According to DFT (r2SCAN), AuCuRb₂C₄ (space group P4/mmm, #123) (superlattice with a 1 + 1 repeat) (remark: doubtful: two programs disagree under PBEsol) has a refractive index at 589 nm of 2.462 and an imaginary part of the refractive index at 589 nm of 0.014. According to MS-PBEl, GaLaTe₂ (space group Pmn2₁, #31) (remark: doubtful) has a refractive index at 589 nm of 4.909. At the DFT-PBEsol level, BiAg (space group Pmma, #51) (remark: doubtful) shows a refractive index at 589 nm of 2.384. At the DFT-PBEsol level, RhMn₃Ti₄ (space group P4/mmm, #123) (remark: doubtful: two programs disagree under PBEsol) shows a refractive index at 589 nm of 4.523 and an imaginary part of the refractive index at 589 nm of 4.128. At the DFT (r2SCAN) level, PtMn2Ni2 (space group P4/m) (1 + 1 superlattice) (remark: doubtful: two programs disagree under PBEsol) shows a refractive index at 589 nm of 3.038. According to DFT (r2SCAN), W₂TiTa (space group P4/mmm, #123) (superlattice with a 1 + 1 repeat) (remark: doubtful: two programs disagree under PBEsol) has a refractive index at 589 nm of 2.639 and an imaginary part of the refractive index at 589 nm of 2.586. According to SCAN, Sn₂HgCdSe₂ (space group Pmma, #51) (superlattice with a 2 + 2 repeat) (remark: doubtful) has a refractive index at 589 nm of 4.013. At the DFT-PBEsol level, Ag5Pd5Sn2 (space group Pmmm) (1 + 1 superlattice) (remark: doubtful) shows a refractive index at 589 nm of 1.904. At the DFT (r2SCAN) level, Al₂Au₂Ba (space group P4/nmm, #129) (remark: doubtful) shows a refractive index at 589 nm of 2.121. According to TASK, TaVPd (space group P4mm) (1 + 1 superlattice) (remark: doubtful) has a refractive index at 589 nm of 3.458. At the hybrid DFT (HSE06) level, BiCdSrH (space group P4/nmm, #129) (remark: doubtful) shows a refractive index at 589 nm of 4.490. At the DFT (r2SCAN) level, Pd₂V₅Nb₅ (space group Pmmm, #47) (superlattice with a 1 + 1 repeat) (remark: doubtful: two programs disagree under PBEsol) shows a refractive index at 589 nm of 2.923 and an imaginary part of the refractive index at 589 nm of 4.083.